Simulation summary

Q: What does LDA give for intermetallic PtCu [R$\bar{3}$m]?
A: The lattice constant a is 2.667 Å, the lattice constant c is 25.41 Å, the density is 16.46 g/cm³, the mean distance to the nearest neighbour is 2.521 Å and the shortest distance between two atoms is 2.446 Å.
Experiment gives PtCu (hongshiite, R-3m) a density of 15.63 g/cm³.

Task: estimate the vdW-DF-cx result for the (11$\bar{2}$0) facet of zirconium tantalum carbide ZrTa$_{2}$C$_{3}$ [P$\bar{3}$m1] (9.6 Å thin film).
Answer: work function 3.5 eV

Q: What does PET-MAD-S 1.6 (machine-learned potential) give for the (100) facet of barium copper arsenide BaCu$_{2}$As$_{2}$ [I4/mmm] (8.4 Å thin film)?
A: The surface energy is 0.7 J/m2.

Q: What does r2SCAN give for a sheet of Cr3CoS4Br4?
A: The ionization potential is 6.4 eV.

Q: What does rev-vdW-DF2 give for the titanium molybdenum telluride TiMoTe$_{4}$ [Pmn2$_{1}$]?
A: The formation energy is -0.4 eV/atom.

Q: What does MACE-MPA-0 (machine-learned potential) give for MgO [P42/mnm]?
A: The formation energy is -2.7 eV/atom.
Experimentally, MgO (NaCl type, Fm-3m) has a formation enthalpy of -601.7 kJ/mol (298 K).

Task: estimate the r2SCAN result for the (11-20) surface of BiCu [P63/mmc] (8.8 Å film).
Answer: surface energy 0.6 J/m2

Task: estimate the r2SCAN result for a D022 Pd$_{3}$Nb(100) slab [I4/mmm] (5.8 Å thin film).
Answer: work function 4.6 eV

Q: What does PBE give for a neutral aluminum vacancy (site 2 of 4) in indium aluminum nitride InAl$_{2}$N$_{3}$ [Cm] (36 atoms per supercell) (remark: doubtful)?
A: The largest spin moment on one atom is 0.439 μB.

Task: estimate the vdW-DF2 result for the (010) surface of HfTiGe2 [Amm2] (7.6 Å film) (remark: doubtful: it includes the strain energy of another functional's geometry).
Answer: surface energy 1.1 J/m2

Q: What does PBE0@PBE give for a tetragonal hafnia(100) slab (3.5 Å thin film)?
A: The ionization potential is 7.5 eV.

Task: estimate the PBEsol result for the (100) surface of HfNi2Si2 [I4/mmm] (3.7 Å film).
Answer: density of states within about 0.2 eV of the Fermi level 0.617 states/eV per atom

Q: What does LDA give for substitutional zinc on the boron site in a sheet of boron nitride (at an equibiaxial in-plane strain of +1.6%, 1 of every 16 replaced) (remark: doubtful)?
A: The work function is 6.0 eV.

Task: estimate the PBEsol result for substitutional lead on the gallium site in intermetallic PtInGa [F$\bar{4}$3m] (substitution level 1/8) (remark: doubtful: it includes the strain energy of another functional's geometry).
Answer: substitution energy 0.9 eV

Task: estimate the PBEsol result for a neutral germanium vacancy (next to 1 Ge and 3 Sn) in ordered Sn$_{0.3}$Ge$_{0.3}$Si$_{0.4}$ [Cm] (30 atoms per supercell).
Answer: computed gap between filled and empty levels 0.000 eV

Q: What does r2SCAN give for Sn$_{2}$SiGeO$_{8}$ [Pm] (remark: doubtful: it includes the strain energy of another functional's geometry)?
A: The formation energy is -2.0 eV/atom.